First-principles data

We ran r2SCAN+SOC on a neutral Ir vacancy defect in Fe₇Ir [I4/mmm, no. 139] (supercell size: 32 atoms) and found that its DOS within ~0.4 eV of EF is 0.707 states/eV per atom, its net μ_spin per cell is 79.53 μ_B, its maximum local spin moment is 2.915 μ_B and its highest atom-resolved orbital moment mL in absolute value is 0.066 μ_B.

We ran r2SCAN on yttrium hypocarbide electride and found that its DOS within ~0.4 eV of EF is 0.693 states/eV per atom.

We ran HSE06+D3(BJ) on PtSeTe [C2/m] and found that its DOS within ~0.4 eV of EF is 0.235 states/eV per atom.

When MoVS₃Se [Cm, no. 8] is calculated with rVV10, the DOS within ~0.4 eV of EF is 0.579 states/eV per atom.

When Nb₃V₈Al [P3m1, no. 156] is calculated with HSE12s, the DOS within ~0.4 eV of EF is 0.870 states/eV per atom.

We ran LDA on Te substituting for P in rock-salt YP [Fm-3m] (1 in 16) and found that its DOS within ~0.4 eV of EF is 0.137 states/eV per atom.

We ran LDA on NbWMo₂Si₈ [I4/mmm, no. 139] and found that its DOS within ~0.4 eV of EF is 0.236 states/eV per atom.

We ran PBEsol on a neutral Ca antisite on the Ir site in Ca₃Ir₂B [C2/c, no. 15] (supercell size: 24 atoms) and found that its DOS within ~0.4 eV of EF is 0.500 states/eV per atom.

We ran HISS+SOC on RhIn₂S₄ [Imma, no. 74] and found that its DOS within ~0.4 eV of EF is 0.226 states/eV per atom.

When MgScPtCu [F4̄3m, no. 216] is calculated with HSE06, the DOS within ~0.4 eV of EF is 0.469 states/eV per atom.

We ran MGGAC on Rh substituting for Ti (site 1 of 2) in gamma-Ti3O5 [C2/c] (1 in 12) and found that its DOS within ~0.4 eV of EF is 0.554 states/eV per atom.

When a neutral Hf antisite on the Ti site (site 1 of 3) in ordered Hf₀.₅Ti₁.₅Pd [P4mm, no. 99] (supercell size: 24 atoms) is calculated with r2SCAN+rVV10, the DOS within ~0.4 eV of EF is 0.667 states/eV per atom.

When Si incorporated on the Ga sublattice in CoGaSn [F4̄3m, no. 216] (1-in-8 replacement) is calculated with r2SCAN, the DOS within ~0.4 eV of EF is 0.660 states/eV per atom.

We ran PBEsol on Fe incorporated on the Mn sublattice in MnGaAl [Amm2, no. 38] (1-in-12 replacement) and found that its DOS within ~0.4 eV of EF is 0.536 states/eV per atom, its degree of spin polarisation around EF is -3.10 %, its net μ_spin per cell is 14.1 μ_B and its maximum local spin moment is 1.530 μ_B.

We ran r2SCAN on VMoPt4Si6 [Pm] and found that its DOS within ~0.4 eV of EF is 0.214 states/eV per atom.

When Mg6Ag2Ga [P-3m1] is calculated with PBEsol (remark: doubtful), the DOS within ~0.4 eV of EF is 0.288 states/eV per atom.